- pristine Cu(111), surface Cu atom (bonded to 9 Cu, and to O of the adsorbate; 0.1 Å above the adsorbate-free surface's top heavy atom) beside intact adsorbed tBuCOOH, adsorbed at a surface density of 1.14 × 10¹⁴ per cm²: r²SCAN ΔSCF on r²SCAN+rVV10 geometries (remark: its lab check passed, but had no case like this) core-level Cu 2p3/2 binding energy (from the Fermi level, calibrated to one measured line) 932.46 eV, core-level Cu 2p3/2 binding-energy shift (relative to the substrate's own line) -0.34 eV, initial-state part of the Cu 2p3/2 shift (relative to the substrate's own line) -0.31 eV, final-state (screening) part of the Cu 2p3/2 shift (relative to the substrate's own line) -0.03 eV